Relaxed structures from a DFT study of these cases:
- Ag on Nb's site in NbSi2 (P6222)
- Ag on Si's site in NbSi2 (P6222)
- interstitial Ag in NbSi2 (P6222)
- dissolved Ag in NbSi2 (P6222)
- Ag migration by the interstitial mechanism in NbSi2 (P6222)
- Ag migration by the vacancy mechanism in NbSi2 (P6222)

They can include metastable forms and reference structures, such as a clean host or a free molecule. Learned potentials proposed many of the starting structures, and made any amorphous part.

The perfect supercell (54 Nb and 108 Si atoms), relaxed in r2SCAN:
162
Lattice="0 0 13.163 14.3842 0 0 -7.1921 12.4571 0" pbc="T T T"
Si 1.135 0.658 1.095
Si 5.93 0.658 1.095
Si 10.724 0.658 1.095
Nb 3.593 2.077 1.095
Nb 8.388 2.077 1.095
Nb 13.182 2.077 1.095
Si 1.256 3.496 1.095
Si 6.051 3.496 1.095
Si 10.846 3.496 1.095
Si -1.262 4.811 1.095
Si 3.532 4.81 1.095
Si 8.327 4.81 1.095
Nb 1.196 6.229 1.095
Nb 5.99 6.229 1.095
Nb 10.785 6.229 1.095
Si -1.141 7.648 1.095
Si 3.654 7.649 1.095
Si 8.449 7.648 1.095
Si -3.66 8.963 1.095
Si 1.135 8.963 1.095
Si 5.93 8.963 1.095
Nb -1.202 10.382 1.095
Nb 3.593 10.382 1.095
Nb 8.388 10.382 1.095
Si -3.538 11.801 1.095
Si 1.256 11.801 1.095
Si 6.051 11.801 1.095
Nb 2.394 0.001 3.29
Nb 7.189 0.001 3.29
Nb 11.984 0.001 3.29
Si -0.003 1.315 3.289
Si 4.792 1.315 3.289
Si 9.587 1.315 3.289
Si 2.394 2.839 3.289
Si 7.189 2.839 3.289
Si 11.984 2.839 3.289
Nb -0.003 4.153 3.29
Nb 4.792 4.153 3.29
Nb 9.587 4.153 3.29
Si -2.4 5.468 3.289
Si 2.395 5.467 3.289
Si 7.189 5.467 3.289
Si -0.003 6.992 3.289
Si 4.792 6.992 3.289
Si 9.586 6.992 3.289
Nb -2.4 8.306 3.29
Nb 2.394 8.306 3.29
Nb 7.189 8.306 3.29
Si -4.798 9.62 3.289
Si -0.003 9.62 3.289
Si 4.792 9.62 3.289
Si -2.401 11.144 3.289
Si 2.394 11.144 3.289
Si 7.189 11.144 3.289
Si 3.652 0.659 5.483
Si 8.447 0.659 5.483
Si 13.241 0.659 5.483
Nb 1.196 2.077 5.483
Nb 5.99 2.077 5.483
Nb 10.785 2.077 5.483
Si -1.261 3.495 5.483
Si 3.534 3.495 5.483
Si 8.329 3.495 5.483
Si 1.255 4.811 5.483
Si 6.049 4.811 5.483
Si 10.844 4.811 5.483
Nb -1.202 6.23 5.483
Nb 3.593 6.23 5.483
Nb 8.388 6.23 5.483
Si -3.658 7.648 5.483
Si 1.137 7.648 5.483
Si 5.931 7.648 5.483
Si -1.143 8.964 5.483
Si 3.652 8.964 5.483
Si 8.447 8.964 5.483
Nb -3.599 10.382 5.483
Nb 1.196 10.382 5.483
Nb 5.99 10.382 5.483
Si -6.055 11.8 5.483
Si -1.261 11.8 5.483
Si 3.534 11.8 5.483
Si 1.135 0.658 7.677
Si 5.93 0.658 7.677
Si 10.724 0.658 7.677
Nb 3.593 2.077 7.676
Nb 8.388 2.077 7.676
Nb 13.182 2.077 7.676
Si 1.256 3.496 7.677
Si 6.051 3.496 7.677
Si 10.846 3.496 7.677
Si -1.262 4.811 7.677
Si 3.532 4.811 7.677
Si 8.327 4.811 7.677
Nb 1.196 6.23 7.676
Nb 5.99 6.23 7.676
Nb 10.785 6.23 7.676
Si -1.141 7.649 7.677
Si 3.654 7.649 7.677
Si 8.448 7.649 7.677
Si -3.66 8.963 7.677
Si 1.135 8.963 7.677
Si 5.93 8.963 7.677
Nb -1.202 10.382 7.676
Nb 3.593 10.382 7.676
Nb 8.388 10.382 7.676
Si -3.538 11.801 7.677
Si 1.256 11.801 7.677
Si 6.051 11.801 7.677
Nb 2.394 0.001 9.871
Nb 7.189 0.001 9.871
Nb 11.984 0.001 9.871
Si -0.003 1.315 9.871
Si 4.792 1.315 9.871
Si 9.586 1.315 9.871
Si 2.394 2.839 9.871
Si 7.189 2.839 9.871
Si 11.984 2.839 9.871
Nb -0.003 4.153 9.871
Nb 4.792 4.153 9.871
Nb 9.586 4.153 9.871
Si -2.4 5.468 9.871
Si 2.394 5.467 9.871
Si 7.189 5.467 9.871
Si -0.003 6.992 9.871
Si 4.792 6.992 9.871
Si 9.586 6.992 9.871
Nb -2.4 8.306 9.871
Nb 2.394 8.306 9.871
Nb 7.189 8.306 9.871
Si -4.798 9.62 9.871
Si -0.003 9.62 9.871
Si 4.792 9.62 9.871
Si -2.401 11.144 9.871
Si 2.394 11.144 9.871
Si 7.189 11.144 9.871
Si 3.652 0.659 12.065
Si 8.447 0.659 12.065
Si 13.241 0.659 12.065
Nb 1.196 2.077 12.065
Nb 5.99 2.077 12.065
Nb 10.785 2.077 12.065
Si -1.261 3.495 12.065
Si 3.534 3.495 12.065
Si 8.329 3.495 12.065
Si 1.255 4.811 12.065
Si 6.049 4.811 12.065
Si 10.844 4.811 12.065
Nb -1.202 6.23 12.065
Nb 3.593 6.229 12.065
Nb 8.388 6.229 12.065
Si -3.658 7.648 12.065
Si 1.137 7.648 12.065
Si 5.931 7.648 12.065
Si -1.143 8.964 12.065
Si 3.652 8.964 12.065
Si 8.447 8.964 12.065
Nb -3.599 10.382 12.065
Nb 1.196 10.382 12.065
Nb 5.99 10.382 12.065
Si -6.055 11.8 12.065
Si -1.261 11.8 12.065
Si 3.534 11.8 12.065
